r2SCAN+D3(BJ)-ATM predicts that a neutral Ti-on-Sn antisite (site 2 of 3) in TiSn3S2Se6 (P3m1) (36-atom cell, from the pure elements) (remark: doubtful: it includes the strain energy of another functional's geometry) has a ΔE$_f$ of -2.10 eV.